First-principles data

4H-SiC (P63mc), O on C's site next to a vacancy of Si, 4H polytype, charge -1, spin 1/2, on the hexagonal site of C and the quasi-cubic site of Si, about C1 symmetry
functional: HSE06
total spin population on the C atoms: 0.94 electrons
total spin population on the O atoms: 0.00 electrons
total spin population on the Si atoms: 0.05 electrons